Computed values

RbCoCl3 (#123); r²SCAN+rVV10; calculated density: 3.64 g/cm3; decomposition energy (negative if stable): 51 meV per atom; atomization energy per atom: 3.51 eV/atom
AlTi3N4 (#221); DFT (r2SCAN); calculated density: 5.08 g/cm3; decomposition energy (negative if stable): 169 meV per atom; atomization energy per atom: 6.30 eV/atom; density of states at the Fermi level: 0.37 per eV per atom
Er7Au2Te2 (Imm2); DFT (PBE); calculated density: 10.05 g/cm3; decomposition energy (negative if stable): -14 meV per atom; density of states at the Fermi level: 0.87 per eV per atom
Lu2MnFeO6 (P21/c); r²SCAN+U; calculated density: 8.44 g/cm3
Si3C5 (#215); DFT (r2SCAN); calculated density: 3.27 g/cm3; decomposition energy (negative if stable): 405 meV per atom; atomization energy per atom: 6.33 eV/atom
Hf2IrGe (#59); DFT (PBE); calculated density: 13.88 g/cm3; atomization energy per atom: 6.79 eV/atom; density of states at the Fermi level: 0.57 per eV per atom
Y3IrI3 (#11); DFT (r2SCAN); calculated density: 6.03 g/cm3; decomposition energy (negative if stable): -12 meV per atom; atomization energy per atom: 4.65 eV/atom; density of states at the Fermi level: 0.39 per eV per atom
Cu2HgS2 (#5); DFT (r2SCAN); calculated density: 6.60 g/cm3; atomization energy per atom: 3.03 eV/atom
La2C3 (I-43d); r²SCAN+rVV10; calculated density: 6.12 g/cm3; decomposition energy (negative if stable): -2 meV per atom; atomization energy per atom: 6.64 eV/atom; density of states at the Fermi level: 0.46 per eV per atom [experiment: density = 6.08 g/cm³]
Os2O5 (#15); DFT (r2SCAN); calculated density: 10.05 g/cm3; decomposition energy (negative if stable): -37 meV per atom; atomization energy per atom: 5.44 eV/atom
BaC2 (Pa-3); DFT (PBE); calculated density: 3.81 g/cm3; decomposition energy (negative if stable): 144 meV per atom; atomization energy per atom: 5.80 eV/atom [experiment: BaC2 (I4/mmm): density = 3.9 g/cm³ (X-ray density)]
spinel CoCr2O4 (Fd-3m); r²SCAN+U; calculated density: 5.18 g/cm3; decomposition energy (negative if stable): -81 meV per atom [experiment: density = 5.14 g/cm³ (298 K)]
Li2B2O3F2 (#150); rev-vdW-DF2; calculated density: 2.01 g/cm3; decomposition energy (negative if stable): 163 meV per atom
Ba3Fe2O6 (#139); r²SCAN+U; calculated density: 5.98 g/cm3; decomposition energy (negative if stable): -15 meV per atom
CoSc2CrO6 (#146); DFT (PBE); calculated density: 4.75 g/cm3; decomposition energy (negative if stable): 75 meV per atom; atomization energy per atom: 6.07 eV/atom
PtTiF6 (#148); DFT (r2SCAN); calculated density: 5.42 g/cm3; decomposition energy (negative if stable): 98 meV per atom; atomization energy per atom: 4.57 eV/atom
RaOs2O6 (#193); DFT (r2SCAN); calculated density: 8.21 g/cm3; decomposition energy (negative if stable): 21 meV per atom; atomization energy per atom: 5.50 eV/atom
MgFeCrO4 (#74); r²SCAN+U; calculated density: 4.39 g/cm3; decomposition energy (negative if stable): 21 meV per atom
Cs3Au3SbP (#160); r²SCAN+rVV10; calculated density: 6.99 g/cm3; decomposition energy (negative if stable): 5 meV per atom; atomization energy per atom: 3.09 eV/atom
ZnMn2PN4 (#121); DFT (r2SCAN); calculated density: 4.99 g/cm3; atomization energy per atom: 4.35 eV/atom; density of states at the Fermi level: 0.091 per eV per atom
Hg2SeO2F2 (#13); r²SCAN+rVV10; calculated density: 7.53 g/cm3; decomposition energy (negative if stable): 27 meV per atom; atomization energy per atom: 2.75 eV/atom
Sc3PS3 (#47); r²SCAN+rVV10; calculated density: 3.07 g/cm3; decomposition energy (negative if stable): 42 meV per atom; atomization energy per atom: 5.66 eV/atom; density of states at the Fermi level: 0.01 per eV per atom
Mg5Au5Sn7 (#160); DFT (r2SCAN); calculated density: 7.94 g/cm3; atomization energy per atom: 3.23 eV/atom; density of states at the Fermi level: 0.326 per eV per atom
K2AgVS4 (#15), ISPIN = 1; r²SCAN+rVV10; calculated density: 2.99 g/cm3; atomization energy per atom: 3.89 eV/atom
BaMnAs2 (#11); DFT (r2SCAN); calculated density: 5.53 g/cm3; decomposition energy (negative if stable): 26 meV per atom; atomization energy per atom: 3.71 eV/atom; density of states at the Fermi level: 0.10 per eV per atom
Li2Cu2HfS4 (#28); DFT (PBE); calculated density: 4.00 g/cm3; atomization energy per atom: 4.21 eV/atom
CsTlY2Te4 (#194); r²SCAN+rVV10; calculated density: 5.85 g/cm3; decomposition energy (negative if stable): 1 meV per atom; atomization energy per atom: 4.19 eV/atom
Ca2Pt3O8 (#166); DFT (PBE); calculated density: 7.46 g/cm3; decomposition energy (negative if stable): -59 meV per atom; atomization energy per atom: 4.88 eV/atom
Na2AgI4 (P-1); DFT (r2SCAN); calculated density: 4.22 g/cm3; atomization energy per atom: 2.32 eV/atom
CaVO3 (#99); r²SCAN+U+rVV10; calculated density: 4.13 g/cm3; decomposition energy (negative if stable): 73 meV per atom [experiment: CaVO3 (perovskite type, Pnma): density = 4.291 g/cm³ (X-ray cell volume)]
GaTeBr (#58); r²SCAN+rVV10; calculated density: 4.98 g/cm3; decomposition energy (negative if stable): -48 meV per atom; atomization energy per atom: 3.01 eV/atom [experiment: GaTeBr (phase not stated): density = 4.83 g/cm³]
Ca2PdSb (#225); r²SCAN+rVV10; calculated density: 5.28 g/cm3; decomposition energy (negative if stable): 163 meV per atom; atomization energy per atom: 3.78 eV/atom; density of states at the Fermi level: 0.32 per eV per atom